Computed values

With N12-SX, we obtain for Tl2HfBr2I4 in C2/m a theoretical direct band gap of 3.122 eV and a hole effective mass (harmonic mean over directions) of 1.209 m0.

Calculations on a neutral Cd vacancy (site 2 of 3) in PbCd5Se6 in R3 (24-atom cell, from the pure elements) with optB86b-vdW (remark: doubtful: it includes the strain energy of another functional's geometry) yield a ΔEf of 2.0 eV.

With DFT (r2SCAN), we obtain for As_Se (site 2 of 4) in Hg5Se7Zn2 in P1, triclinic (1 in 14) an energy of substitution of 1.4 eV.

Calculations on Pd_Nb in Nb3Se4 in P63/m, hexagonal (1 in 12) with optB86b-vdW yield a N(E) within ~0.4 eV of EF of 0.407 states/eV per atom.

With DFT-PBEsol, we obtain for O8Sn3Zr in I-42m, tetragonal a formation energy from the elements of -2.1 eV per atom.

Calculations on DyTi2Ga4 in I4/mmm with DFT-PBEsol yield a magnetic moment per atom of 0.7 μB/atom.

With DFT-PBEsol, we obtain for a (010)-oriented slab of GeLa3Pd3 (about 9 Å thick (on the ordered crystal's own axes), with Sc for the outermost La) a N(E) within ~0.2 eV of EF of 0.770 states/eV per atom.

With TPSSh, we obtain for Ga_As^{0} (next to 4 Ga) in As2Ga4In3P5 in Cm, monoclinic (42-atom cell) (remark: doubtful: the moment doesn't fit the electron count, so bands are partly filled on this k-mesh) a theoretical energy of the lowest unoccupied state relative to the highest occupied state of 0.000 eV, a total magnetization of the cell of 1 μ_B and a highest spin magnetic moment among all atomic sites of 0.085 μ_B.